Simulation summary

Pd3AuP8 (space group R-3), neutral Au-on-Pd antisite, 24-atom cell, from the pure elements by BEEF-vdW (remark: doubtful: it includes the strain energy of another functional's geometry) → formation energy 1.5 eV
SbVO4 (space group I41md), neutral vacancy on the O sublattice (v_O) (next to 1 Sb and 2 V), 24-atom cell, chemical potentials of the pure elements by DFT-HSE06 (remark: doubtful: it includes the strain energy of another functional's geometry) → formation energy 3.8 eV
Sn2Ca5Sb (space group I4/mcm), neutral N interstitial (N_i), 32-atom cell, chemical potentials of the pure elements by DFT-r2SCAN → formation energy -1.7 eV
AlGaIn4N6 (space group P3), neutral vacancy on the N sublattice (V_N) (next to 1 Ga and 3 In), 36-atom cell, chemical potentials of the pure elements by DFT-PBEsol → formation energy 1.6 eV
Al10Cu2Pt3 (space group C2/m), neutral Al-on-Pt antisite defect (Al_Pt) (site 1 of 2), 45-atom cell, chemical potentials of the pure elements by r2SCAN+SOC (remark: doubtful: it includes the strain energy of another functional's geometry) → formation energy 3.0 eV
Zn2PtCo (space group P4/mmm), neutral Zn-on-Co antisite defect (Zn_Co), 32-atom cell, chemical potentials of the pure elements by DFT-r2SCAN → formation energy -0.1 eV
Pd12Hf3Ca (space group P4/mmm), neutral vacancy on the Hf sublattice (V_Hf) (site 1 of 2), 32-atom cell, chemical potentials of the pure elements by PET-MAD-S 1.6 (machine-learned potential) → formation energy 4.0 eV
Sr2H3B5O11 (space group C2), neutral B self-interstitial (B_i), 42-atom cell, chemical potentials of the pure elements by r2SCAN+D3(BJ) (remark: doubtful: it includes the strain energy of another functional's geometry) → formation energy 2.1 eV